DFT results

formula  system  functional  remark  energy cost of deforming the surface to its adsorbed geometry [eV]  distortion energy of the adsorbate, E_dist,ads [eV]  adsorbate-surface interaction energy E_int at the adsorbed geometry [eV]  non-local van der Waals contribution to the adsorption energy [eV]
MgCp2 adsorbed on GaN(0001), with NH2 on three in four of the top Ga atoms and NH3 on the rest  0.95 intact molecules per nm²  r2SCAN+rVV10  the slab has an unscreened polarization field  0.00  0.01  -0.52  -0.37
SiHMe3 adsorbed on aminated monoclinic HfO2(001), with 3.8 bridging NH2 and 3.8 bridging OH per nm²  coverage 0.95 per nm², intact  r2SCAN+rVV10  the surface is metastable, as it has a lower form  0.05  0.04  -0.69  -0.37